Calculated properties

Ir2ZnAl (P4/mmm) by WC -> N(E) within ~0.2 eV of E_F 0.246 states/eV per atom, average electron speed at the Fermi level 8.845 10⁵ m/s
TiAg2Sb (P4/mmm) by DFT-PBEsol -> N(E) within ~0.2 eV of E_F 0.567 states/eV per atom, average electron speed at the Fermi level 3.874 10⁵ m/s, Voigt–Reuss–Hill shear modulus 44.51 GPa, Young's modulus (Voigt–Reuss–Hill average) 118.2 GPa, C11 166.8 GPa, C12 116.4 GPa
Fe2RuZn3 (P4/mmm), constrained to the Fe2RuAl3 lattice by hybrid DFT (HSE06) (remark: doubtful: it relaxed to a cell whose proportions differ from the given one's by over 8%) -> N(E) within ~0.2 eV of E_F 0.307 states/eV per atom, spin polarisation in the vicinity of the Fermi level -24.90 %, max. atomic spin moment m_s 3.213 μ_B
ZrNbSe4 (I-4m2), uniaxial strain ∥ [001]: -1.5%, transverse dimensions constant by hybrid DFT (HSE06) -> N(E) within ~0.2 eV of E_F 0.315 states/eV per atom
NbAu3 (P6_3/mmc) by BLYP -> N(E) within ~0.2 eV of E_F 0.986 states/eV per atom
PtV2Si2 (P4/mbm) by WC -> N(E) within ~0.2 eV of E_F 0.823 states/eV per atom
HfP2 (hafnium diphosphide) (P6/mmm) by DFT (r2SCAN) -> N(E) within ~0.2 eV of E_F 0.561 states/eV per atom, average electron speed at the Fermi level 8.207 10⁵ m/s
kappa-Co3AlC (Pm-3m) by hybrid DFT (HSE06) -> N(E) within ~0.2 eV of E_F 0.211 states/eV per atom
Ga3AlAs3N (R3m) by DFT-PBEsol -> N(E) within ~0.2 eV of E_F 0.080 states/eV per atom
PbGeSi (C2/m), on the lattice of SnGeSi by hybrid DFT (HSE06) -> N(E) within ~0.2 eV of E_F 0.033 states/eV per atom
Au2CuSn (P4/mmm) by DFT (r2SCAN) -> N(E) within ~0.2 eV of E_F 0.295 states/eV per atom, average electron speed at the Fermi level 10.94 10⁵ m/s, intraband plasma frequency ω_p (isotropic average) 7.954 eV, ħω_p,ab 7.812 eV, unscreened plasma frequency along c 8.231 eV, ρ_0λ averaged over transport directions 9.358 10⁻¹⁶ Ω m²
Ti3In (P4/mmm) by DFT (LDA) -> N(E) within ~0.2 eV of E_F 1.639 states/eV per atom, average electron speed at the Fermi level 1.979 10⁵ m/s
ZnMoPt6 (P4/mmm), constrained to the MgMoPt6 lattice by DFT (r2SCAN) -> N(E) within ~0.2 eV of E_F 0.653 states/eV per atom
Ag2SnH6 (Fm-3m) by hybrid DFT (HSE06) -> N(E) within ~0.2 eV of E_F 0.009 states/eV per atom
RhNiP (F-43m) by OFR2 -> N(E) within ~0.2 eV of E_F 0.534 states/eV per atom, average electron speed at the Fermi level 4.406 10⁵ m/s
Sc2TiS4 (Cmmm) by rVV10 -> N(E) within ~0.2 eV of E_F 0.713 states/eV per atom
Cu2In2Sb (P-3m1) by WC -> N(E) within ~0.2 eV of E_F 0.422 states/eV per atom
HfWO4 (Cmmm) by WC -> N(E) within ~0.2 eV of E_F 0.742 states/eV per atom
LaPtNiGa (R3m) by HISS+SOC -> N(E) within ~0.2 eV of E_F 0.466 states/eV per atom, average electron speed at the Fermi level 5.425 10⁵ m/s
HgNi (Pm-3m) by r²SCAN+SOC -> N(E) within ~0.2 eV of E_F 0.601 states/eV per atom
MoTiSiGe3 (C2), (010) in-plane biaxial strain of -2.25% by hybrid DFT (HSE06) -> N(E) within ~0.2 eV of E_F 0.173 states/eV per atom, energy relative to the unstrained structure 19.14 meV per atom, ⟨σ_∥⟩ (tension positive) -9.868 GPa
LaCoSi (I4_1md) by WC -> N(E) within ~0.2 eV of E_F 0.891 states/eV per atom
Ag4OBrI (I4mm) by TPSS -> N(E) within ~0.2 eV of E_F 0.296 states/eV per atom
InSnSb (P3m1), +0.75% uniaxial deformation along [0001] by hybrid DFT (HSE06) -> N(E) within ~0.2 eV of E_F 0.309 states/eV per atom, average electron speed at the Fermi level 10.34 10⁵ m/s
ZrSnTe4 (P2/m) by r²SCAN+D3(BJ) (remark: doubtful) -> N(E) within ~0.2 eV of E_F 0.339 states/eV per atom
Sc4PAsBi2 (P2/m), +5.4% shear, axes [010] and [001] by r²SCAN+SOC -> N(E) within ~0.2 eV of E_F 0.259 states/eV per atom, energy relative to the unstrained structure 10.10 meV per atom, shear stress 2.574 GPa
Ga4NP2Sb (R3m), on the lattice of Ga4NP2As by DFT (r2SCAN) -> N(E) within ~0.2 eV of E_F 0.114 states/eV per atom
MgZr3 (P6_3/mmc) by hybrid DFT (HSE06) (remark: doubtful: the average over energy may be far from the value at the Fermi level itself, and can even change the other way) -> N(E) within ~0.2 eV of E_F 1.116 states/eV per atom
BaCuAlSi2 (I-4m2), +1.6% uniaxial strain along [001], other dimensions held by r²SCAN+SOC -> N(E) within ~0.2 eV of E_F 0.215 states/eV per atom, energy relative to the unstrained structure 2.020 meV per atom, uniaxial stress (tension positive) 1.905 GPa
NiCu2Zn (Fm-3m) by DFT (r2SCAN) -> N(E) within ~0.2 eV of E_F 0.416 states/eV per atom, average electron speed at the Fermi level 7.656 10⁵ m/s, intraband plasma frequency ω_p (isotropic average) 7.632 eV, ρ_0λ averaged over transport directions 6.689 10⁻¹⁶ Ω m²
CoCuAg8 (Cmmm), on the lattice of CoCuPt8 by SOGGA (remark: doubtful) -> N(E) within ~0.2 eV of E_F 0.542 states/eV per atom
Ir2CuPtAl4 (C222) by DFT-PBEsol -> N(E) within ~0.2 eV of E_F 0.312 states/eV per atom